Simulation summary

* HfMo2O8 [P-31c]: r²SCAN density 4.68 g/cm³, energy above competing phases -10 meV/atom, cohesive energy 6.22 eV/atom